Simulation summary

ZrTiO4, (001) film, about 8 Å thick ({001} on the underlying tetragonal axes), with Se for the outermost O; DFT (PBEsol); theoretical smallest direct gap 0.990 eV
chalcopyrite AgGaSe2 in I-42d; vdW-DF2; theoretical smallest direct gap 0.355 eV [experiment: band gap = 1.83 eV (chalcopyrite, 300 K)]
BiSbSeTe2 in P2/m, sheet, 1 layer; HSE06 hybrid DFT; theoretical smallest direct gap 1.385 eV
Si3H in P-3m1, 2D sheet, 1 layer; HSE06@PBE; theoretical smallest direct gap 2.112 eV
SnF2 in Fm-3m; HSE06@PBE; theoretical smallest direct gap 4.496 eV
SnSb2S2Te2 in R3m; DFT-LDA (remark: doubtful: the gap is so narrow that the bands may be crossed or inverted); theoretical smallest direct gap 0.018 eV
Cs2PtH3F3 in Fmm2; HSE06 hybrid DFT; theoretical smallest direct gap 4.239 eV
NaLuO2(001) surface in I4_1/amd, 5.0 Å film; vdW-DF-C09; theoretical smallest direct gap 3.115 eV